DFT results

| crystal | space group | case | method | remark | relative decrease in lattice thermal conductivity κ_L at 300 K [%] | defect contribution to the thermal resistivity at 300 K [m K/kW] |
|---|---|---|---|---|---|---|
| β-silicon carbide | - | Si-site Pd (PdSi), 1×10²⁰ cm⁻³ of defects in the +2 charge state, neglecting phonon-carrier scattering | HSE06 (partly with r2SCAN force constants) + T-matrix and Boltzmann transport | the same calculation in r2SCAN missed its lab check on dopants that give free carriers; the defect's scattering is probably a little low; may not be converged in the phonon mesh; from a small supercell, whose images affect the defect strongly | 62 | 3.0 |
| wurtzite gallium nitride | P6_3mc, no. 186 | Ga-site Mn (MnGa), charge state 0, 4 unpaired spins, defect concentration 1e20 cm⁻³, isotropic average | HSE06 (partly with r2SCAN force constants) + T-matrix and Boltzmann transport | the same calculation in r2SCAN missed its lab check; leaves out scattering by the defect's spin or reorientation; from a small supercell, whose images affect the defect strongly | 59 | 6.1 |
| indium gallium zinc oxide | R3m, no. 160 | In-site As (AsIn), ordered model, q = 0, defect density 1e20 cm⁻³, orientational average | HSE06 (partly with r2SCAN force constants) + T-matrix and Boltzmann transport | the same calculation in r2SCAN missed its lab check; the real, disordered material conducts heat much less well; probably a little high, from the phonon mesh | 16 | 7.6 |
| C | Fd-3m | N on C's site, charge -1, no free-carrier scattering, 1e20 defects/cm³ | HSE06 (partly with r2SCAN force constants) + T-matrix and Boltzmann transport | the same calculation in r2SCAN missed its lab check on dopants that give free carriers; from a small supercell, whose images affect the defect strongly | 61 | 0.59 |
| diamond cubic Si | Fd-3m | N on Si's site, charge -1, N relaxed off the site, no free-carrier scattering, 1e20 defects/cm³ | PBEsol (partly with r2SCAN force constants) + T-matrix and Boltzmann transport | the same calculation in r2SCAN missed its lab check on dopants that give free carriers; from a small supercell, whose images affect the defect strongly; sensitive to a small gap between the defect's levels | 60 | 12 |
| alpha-Al2O3 | R-3c | Zn on Al's site, charge -1, no free-carrier scattering, 1e20 defects/cm³, averaged over directions | r2SCAN + T-matrix and Boltzmann transport | this method missed its lab check on dopants that give free carriers; the defect's scattering is probably a little low | 20 | 6.3 |
| 2H-aluminum nitride | - | interstitial Li atom (Li_i), q = +1, defect density 1×10²⁰ cm⁻³, without phonon-carrier scattering, orientational average | HSE06 (partly with r2SCAN force constants) + T-matrix and Boltzmann transport | the same calculation in r2SCAN missed its lab check on dopants that give free carriers; the defect's scattering is probably a little low | 29 | 1.2 |
| zinc-blende GaAs | F-43m | F on As's site, charge +2, F relaxed off the site, no free-carrier scattering, 1e20 defects/cm³ | HSE06 (partly with r2SCAN force constants) + T-matrix and Boltzmann transport | the same calculation in r2SCAN missed its lab check on dopants that give free carriers; the defect's scattering is probably a little low | 59 | 31 |
| zinc-blende aluminum phosphide | - | P-site F (FP), 1E20 defects/cm3 of charge +2, F relaxes away from the ideal site, phonon scattering by carriers not included | r2SCAN + T-matrix and Boltzmann transport | this method missed its lab check on dopants that give free carriers; the defect's scattering is probably a little low | 61 | 15 |
| monoclinic gallium oxide | - | Ga-site Sb (SbGa), oct. Ga site, uncharged, defect conc. 1E20/cm³, direction-averaged | r2SCAN + T-matrix and Boltzmann transport | this method missed its lab check; probably a little high, from the phonon mesh | 28 | 21 |
| magnesium oxide | Fm-3m, no. 225 | interstitial Li atom (Li_i), 1×10²⁰ cm⁻³ of defects in the +1 charge state, neglecting phonon-carrier scattering | HSE06 (partly with r2SCAN force constants) + T-matrix and Boltzmann transport | the same calculation in r2SCAN missed its lab check on dopants that give free carriers; the defect's scattering is probably a little low | 21 | 4.9 |
| wurtzite zinc oxide | P6_3mc, no. 186 | Zn-site Sn (SnZn), q = +2, defect density 1×10²⁰ cm⁻³, without phonon-carrier scattering, orientational average | r2SCAN + T-matrix and Boltzmann transport | this method missed its lab check on dopants that give free carriers; the defect's scattering is probably a little low; the change in the bonds probably reaches beyond the atoms calculated | 32 | 9.8 |